At the MACE-MPA-0 (machine-learned potential) level, UAu4Al in F-43m (remark: without LO-TO splitting) shows a highest zone-center phonon of 205 cm-1.
At the PBEsol level, lanthanum indium selenide (La6InSe8) in Fm-3m (remark: without LO-TO splitting) shows a highest zone-center phonon of 185 cm-1.
According to SevenNet-l3i5+D3(BJ) (machine-learned potential), C2H2Cl4 in P2_1/c (0.5 GPa) (remark: without LO-TO splitting) has a highest zone-center phonon of 3124 cm-1.
According to SevenNet-l3i5 (machine-learned potential), intermetallic Cd6Co in R-3 (remark: without LO-TO splitting) has a highest zone-center phonon of 140 cm-1.
According to MACE-MPA-0 (machine-learned potential), intermetallic SmPt2Zn2 in P4/mmm (remark: without LO-TO splitting) has a highest zone-center phonon of 217 cm-1.
According to HSE06+D3(BJ), C7H4NiO2S7 in C2/c (4 GPa) (remark: without LO-TO splitting) has a highest zone-center phonon of 3189 cm-1.
According to PET-MAD-S 1.6 (machine-learned potential), CaLaAuSSe2 in Cmcm (remark: without LO-TO splitting) has a highest zone-center phonon of 227 cm-1.
At the LDA level, intermetallic FeCo2Ni in P2/m (remark: without LO-TO splitting) shows a highest zone-center phonon of 315 cm-1.
At the MACE-MPA-0 (machine-learned potential) level, palladium nickel germanide (Pd3NiGe4) in Pm (remark: without LO-TO splitting) shows a highest zone-center phonon of 224 cm-1.
According to PBEsol, intermetallic La4Zn2Mg in R-3m (remark: without LO-TO splitting) has a highest zone-center phonon of 208 cm-1.
At the PET-OMat-S (machine-learned potential) level, yttrium scandium indium nitride (YSc2InN4) in Cm (remark: without LO-TO splitting) shows a highest zone-center phonon of 579 cm-1.
According to PET-OMAD-S (machine-learned potential), Ba2CaAu in Pmmn (remark: without LO-TO splitting) has a highest zone-center phonon of 152 cm-1.
At the MACE-MPA-0 (machine-learned potential) level, intermetallic Ni3AgSn2Bi in Cm (remark: without LO-TO splitting) shows a highest zone-center phonon of 211 cm-1.
According to PET-OMat-S (machine-learned potential), iron vanadium silicide (FeV2Si2) in P4/mbm (remark: doubtful: it relaxed to a cell whose proportions differ from the given one's by over 8%; without LO-TO splitting) has a highest zone-center phonon of 482 cm-1.
According to HSE06, Ru4Pd5 in I4/mmm (remark: without LO-TO splitting) has a highest zone-center phonon of 296 cm-1.
According to MACE-MPA-0 (machine-learned potential), Hf3ZrO2Te2 in P3m1 (remark: without LO-TO splitting) has a highest zone-center phonon of 253 cm-1.